Simulation summary

Compound, Space group, Case, Theory, Remark, Result
Ga8Se5S3, P3m1, "Si substituting for Ga (site 3 of 8), 12.5% Si", PBEsol+D3(BJ), doubtful, cell spin magnetic moment 0.038 Bohr magnetons; maximum site-projected spin moment 0.004 Bohr magnetons
open-framework Si (Si24), -, "Te at a substitutional site (site 2 of 3), 1 out of 36", MS0, doubtful, cell spin magnetic moment 0.223 Bohr magnetons; maximum site-projected spin moment 0.033 Bohr magnetons
Ag2Cu2S4Ti, I-42m, "Al at the Ti position, 1 out of 4", DFT-r2SCAN, "doubtful: the moment doesn't fit the electron count, so bands are partly filled on this k-mesh", cell spin magnetic moment 0.877 Bohr magnetons; maximum site-projected spin moment 0.093 Bohr magnetons
AgCa2Se4Y, P2/m, "Br at the Se position (next to 2 Ag, 3 Ca and 1 Y), 1 out of 16", DD-PBE0, doubtful, cell spin magnetic moment 0.000 Bohr magnetons; maximum site-projected spin moment 0.000 Bohr magnetons
BaO3, Aea2, "P at the O position (5-fold site), 4.17% P-doped", DFT-r2SCAN, doubtful: the cell isn't fully relaxed, cell spin magnetic moment 1 Bohr magnetons; maximum site-projected spin moment 0.112 Bohr magnetons
Sb4Te3, C2/m, "Mn at the Sb position (site 4 of 4), 1 out of 24", r2SCAN+rVV10, "doubtful: the moment doesn't fit the electron count, so bands are partly filled on this k-mesh", cell spin magnetic moment 4.222 Bohr magnetons; maximum site-projected spin moment 4.313 Bohr magnetons
As2Se3, C2/m, "W at the As position (3-fold site), 1 out of 12", SOGGA, "doubtful: the moment doesn't fit the electron count, so bands are partly filled on this k-mesh", cell spin magnetic moment 2.581 Bohr magnetons; maximum site-projected spin moment 1.452 Bohr magnetons
cubic Ca2Sn, Fm-3m, "As substituting for Sn, 1 in 8", WC, "doubtful: the moment doesn't fit the electron count, so bands are partly filled on this k-mesh", cell spin magnetic moment 0.693 Bohr magnetons; maximum site-projected spin moment 0.007 Bohr magnetons
Br6IrK2, C2/m, "neutral Br on the Ir site, 36-atom host supercell", DFT-PBEsol, doubtful, cell spin magnetic moment 0.213 Bohr magnetons
FeNb2Ta3, Cmmm, "neutral Ta on the Nb site, 24-atom host supercell", DFT-PBEsol, doubtful, cell spin magnetic moment 0.622 Bohr magnetons
Mg3Nb6O11, P-3m1, "Mo substituting for Nb, 1 in 12", r2SCAN+D3(BJ)-ATM, -, cell spin magnetic moment 1 Bohr magnetons; maximum site-projected spin moment 0.580 Bohr magnetons
Bi2O2Se, I4/mmm, "Ru substituting for Bi, 1 in 18", DFT-PBEsol, "doubtful: the run may have ended in a false, metastable or unconverged electronic or spin state", cell spin magnetic moment 0.926 Bohr magnetons; maximum site-projected spin moment 0.590 Bohr magnetons